Computed values

Calculations on ordered Ga<sub>0.5</sub>Al<sub>0.5</sub>As<sub>0.5</sub>Sb<sub>0.5</sub> (space group P3m1) with GGA-PBE (remark: doubtful: it includes the strain energy of another functional's geometry) yield a formation enthalpy of -0.26 eV/atom.